Computed values

Within transition-state theory on optB88-vdW//r²SCAN+rVV10 (no better than guessing on published processes), the initial uptake of bis(tert-butylimido)bis(dimethylamido)molybdenum after the inhibitor (dimethylamino)trimethylsilane (100 Pa; a full layer wherever it stays) on bare W(110) vs. amorphous Si₃N₄, NH₂ and NH densities 4.3 and 4.3 nm⁻² (10 Pa precursor partial pressure) (remark: r2SCAN+rVV10 missed its lab check on sticking probabilities; first steps on ideal surfaces, not a film's selectivity; one patch of a glass that a learned potential made; the slab has a lower form; this approach missed its lab check on selectivity; uptake on W(110) may be too low) is found to have a log10 of the ratio of the uptake rate on W(110) to that on Si₃N₄ at 150 °C of -22.7 and a log10 of the ratio of the uptake rate on W(110) to that on Si₃N₄ at 250 °C of -18.7.